Formula & Space group & System & Functional & Remark & Result \\
\hline
rhombohedral perovskite BiAlO$_{3}$ & - & - & RPBE & - & directional harmonic mean hole mass ⟨1/m$_{h}$*⟩⁻¹ 1.619 m_0 \\
TiSnGe2O8 & Cmmm & - & GGA-PBE & - & directional harmonic mean hole mass ⟨1/m$_{h}$*⟩⁻¹ 1.630 m_0 \\
Y2TaNbO8 & C2 & +1% biaxial strain in the (001) plane & GGA-PBEsol & - & directional harmonic mean hole mass ⟨1/m$_{h}$*⟩⁻¹ 1.820 m_0; energy relative to the unstrained structure 1.547 meV per atom; average in-plane stress (tensile positive) 2.264 GPa \\
SiP & - & sheet, -1% biaxial strain in its plane & r²SCAN & - & directional harmonic mean hole mass ⟨1/m$_{h}$*⟩⁻¹ 0.556 m_0 \\
AlB$_{3}$N$_{2}$As$_{2}$ & Pmm2, orthorhombic & - & r²SCAN & doubtful & directional harmonic mean hole mass ⟨1/m$_{h}$*⟩⁻¹ 0.317 m_0 \\
SrAl$_{2}$ZrO$_{6}$ & R32, rhombohedral & - & GGA-PBEsol & doubtful & directional harmonic mean hole mass ⟨1/m$_{h}$*⟩⁻¹ 1.918 m_0 \\
Mg$_{2}$Ge$_{2}$N$_{3}$Cl$_{3}$ & R3, rhombohedral & +3.6% biaxial strain parallel to (10$\bar{1}$0), zero out-of-plane strain & LDA & doubtful & directional harmonic mean hole mass ⟨1/m$_{h}$*⟩⁻¹ 0.920 m_0 \\
Mg$_{3}$Zn$_{2}$CdS$_{3}$Se$_{3}$ & P31m, trigonal & under uniaxial strain of -2.4% in the [0001] direction & GGA-PBEsol & - & directional harmonic mean hole mass ⟨1/m$_{h}$*⟩⁻¹ 0.347 m_0; energy relative to the unstrained structure 2.697 meV per atom; uniaxial stress (tension positive) -1.493 GPa \\
BaPbZr$_{2}$O$_{6}$ & Amm2, orthorhombic & -3% biaxial strain parallel to (100), zero out-of-plane strain & GLLB-SC & doubtful & directional harmonic mean hole mass ⟨1/m$_{h}$*⟩⁻¹ 1.088 m_0 \\
NaOH & Pbcm, orthorhombic & -0.75% isotropic strain within the (010) plane & LDA & doubtful: it relaxed to a cell whose proportions differ from the given one's by over 8% & directional harmonic mean hole mass ⟨1/m$_{h}$*⟩⁻¹ 1.331 m_0; average in-plane stress (tensile positive) -0.714 GPa \\
Cd2HfSnO6 & C2/m & - & LDA & - & directional harmonic mean hole mass ⟨1/m$_{h}$*⟩⁻¹ 1.894 m_0; VRH shear modulus G 59.82 GPa; isotropic Young's modulus in the Voigt–Reuss–Hill (VRH) scheme 163.2 GPa; VRH Poisson's ratio 0.364; longitudinal wave speed c$_{L}$ in a polycrystal 5.726 km s⁻¹ \\
ScAlGaN$_{3}$ & Cm, monoclinic & - & LDA & doubtful & directional harmonic mean hole mass ⟨1/m$_{h}$*⟩⁻¹ 2.339 m_0 \\